{"compound": "Co4Ga3Ge", "space_group": "P4/mmm", "method": "DFT-PBEsol", "DOS near EF (about ±0.2 eV) [states/eV per atom]": 0.561, "spin polarization near EF [%]": 31.23, "largest on-site spin moment [μ_B]": 0.552, "magnetocrystalline anisotropy per atom (positive favours an easy axis over an easy plane) [meV/atom]": -0.003, "magnetocrystalline anisotropy energy per unit volume (positive values favor an easy axis) [MJ/m³]": -0.035, "local orbital moment on the most magnetic species [μ_B]": 0.016}